DFT results

## TlPbBi2NiNb3O13 in P1, temperature: 300
Boltzmann equation in PET-OMat, on a structure that the potential relaxed and DFT didn't results
remark: without scattering by spins
BTE-calculated LTC along the b axis at 300 K using a machine-learning force field (MLFF): 1.23 W m-1 K-1
κL along c at 300 K (MLIP-BTE): 1.14 W m-1 K-1

## CuZnO₂ in P4₂/mmc, tetragonal, temperature: 300
Boltzmann equation in PET-OMat, on a structure that the potential relaxed and DFT didn't results
remark: without scattering by spins
BTE-calculated LTC along the b axis at 300 K using a machine-learning force field (MLFF): 20.86 W m-1 K-1
κL along c at 300 K (MLIP-BTE): 10.97 W m-1 K-1

## Ba₃Ni₂O₆ in R-3c, rhombohedral, temperature: 300
Boltzmann equation in PET-OMat, on a structure that the potential relaxed and DFT didn't results
remark: without scattering by spins
BTE-calculated LTC along the b axis at 300 K using a machine-learning force field (MLFF): 2.26 W m-1 K-1
κL along c at 300 K (MLIP-BTE): 2.22 W m-1 K-1

## iron orthovanadate-I, temperature: 300
Boltzmann equation in PET-OMat, on a structure that the potential relaxed and DFT didn't results
remark: without scattering by spins
BTE-calculated LTC along the b axis at 300 K using a machine-learning force field (MLFF): 3.60 W m-1 K-1
κL along c at 300 K (MLIP-BTE): 3.23 W m-1 K-1